| compound | symmetry | case | functional | remark | result |
|---|---|---|---|---|---|
| MgSc2Pd3 | P4/mmm, tetragonal | neutral Pd-site vacancy (next to 6 Pd and 8 Sc), 24-atom simulation cell, with respect to the elemental phases | r2SCAN+rVV10 | doubtful: it includes the strain energy of another functional's geometry | ΔE_f 2.28 eV |
| Sr3Zn2Sn2 | C2/m, monoclinic | - | r2SCAN+rVV10 | - | electronic DOS in a window of about ±0.4 eV centered on the Fermi energy 0.433 states/eV per atom |